First-principles data

compound & space group & experiment & functional & remark & result \\
\hline
Ca7AgPd8Te8O48 & P-1 & - & r2SCANh & the magnetic order is undecided & maximum atomic magnetic moment μ$_{max}$ 0.52 μB; net magnetization 0.01 T \\
Y$_4$ZnSi$_3$ & No. 25 & - & DFT (r2SCAN) & the magnetic order is undecided & maximum atomic magnetic moment μ$_{max}$ 0.10 μB; net magnetization 0.01 T; abs(P(E$_F$)) 10 %; energy gain of the FM state over the most stable alternative spin configuration 0.0 meV per magnetic atom \\
Ti$_7$VO$_{16}$ & No. 71 & - & r2SCANh & - & maximum atomic magnetic moment μ$_{max}$ 0.80 μB; net magnetization 0.00 T; energy gain of the FM state over the most stable alternative spin configuration -3 meV per magnetic atom \\
CuV$_2$Te$_4$ & No. 6 & - & DFT (r2SCAN) & - & maximum atomic magnetic moment μ$_{max}$ 1.94 μB; net magnetization 0.24 T; abs(P(E$_F$)) 41 %; energy gain of the FM state over the most stable alternative spin configuration 9 meV per magnetic atom \\
YTaGe & No. 129 & - & r2SCAN+rVV10 & - & maximum atomic magnetic moment μ$_{max}$ 0.22 μB; net magnetization 0.12 T; abs(P(E$_F$)) 28 %; energy gain of the FM state over the most stable alternative spin configuration 10 meV per magnetic atom \\
Zr2Fe3Ir & R-3m & - & DFT (r2SCAN) & - & maximum atomic magnetic moment μ$_{max}$ 2.73 μB; net magnetization 0.83 T; abs(P(E$_F$)) 16 %; energy gain of the FM state over the most stable alternative spin configuration 33 meV per magnetic atom \\
CoTe$_7$Se$_8$O$_{32}$ & No. 1 & - & DFT (r2SCAN) & - & maximum atomic magnetic moment μ$_{max}$ 2.90 μB; net magnetization 0.00 T; energy gain of the FM state over the most stable alternative spin configuration -4 meV per magnetic atom \\
SnIrO4 & Cmmm & - & DFT (r2SCAN) & - & maximum atomic magnetic moment μ$_{max}$ 0.42 μB; net magnetization 0.00 T; abs(P(E$_F$)) 0.00 %; energy gain of the FM state over the most stable alternative spin configuration -6 meV per magnetic atom \\
Ni$_4$PdPt$_3$ & No. 123 & - & DFT (r2SCAN) & - & maximum atomic magnetic moment μ$_{max}$ 0.96 μB; net magnetization 0.57 T; abs(P(E$_F$)) 65 %; energy gain of the FM state over the most stable alternative spin configuration 40 meV per magnetic atom \\
V$_5$Au & No. 165 & - & DFT (r2SCAN) & - & maximum atomic magnetic moment μ$_{max}$ 0.68 μB; net magnetization 0.00 T; abs(P(E$_F$)) 0.00 %; energy gain of the FM state over the most stable alternative spin configuration -4 meV per magnetic atom \\
MnPt$_{15}$Se$_{16}$ & No. 42 & - & DFT (r2SCAN) & - & maximum atomic magnetic moment μ$_{max}$ 4.28 μB; net magnetization 0.00 T; energy gain of the FM state over the most stable alternative spin configuration -7 meV per magnetic atom \\
MgFeGe$_2$O$_6$ & No. 15 & - & r2SCAN+U & - & maximum atomic magnetic moment μ$_{max}$ 3.46 μB; net magnetization 0.00 T; energy gain of the FM state over the most stable alternative spin configuration -2 meV per magnetic atom \\
Co$_2$CrGa Heusler alloy & - & saturation moment per atom = 0.752 μB (spontaneous moment from magnetization) & DFT (r2SCAN) & - & maximum atomic magnetic moment μ$_{max}$ 1.65 μB; net magnetization 0.79 T; abs(P(E$_F$)) 66 %; energy gain of the FM state over the most stable alternative spin configuration 5 meV per magnetic atom \\
GdO & No. 225 & - & DFT (r2SCAN) & - & maximum atomic magnetic moment μ$_{max}$ 6.94 μB; net magnetization 0.00 T; abs(P(E$_F$)) 0.00 %; energy gain of the FM state over the most stable alternative spin configuration -61 meV per magnetic atom \\
Th$_2$Ni$_7$ & No. 166 & - & DFT (r2SCAN) & the magnetic order is undecided & maximum atomic magnetic moment μ$_{max}$ 0.28 μB; net magnetization 0.06 T; abs(P(E$_F$)) 42 %; energy gain of the FM state over the most stable alternative spin configuration 0.0 meV per magnetic atom \\
Sc$_4$Te$_2$Se & No. 166 & - & DFT (PBEsol) & the magnetic order is undecided & maximum atomic magnetic moment μ$_{max}$ 0.19 μB; net magnetization 0.05 T; abs(P(E$_F$)) 38 %; energy gain of the FM state over the most stable alternative spin configuration 1 meV per magnetic atom \\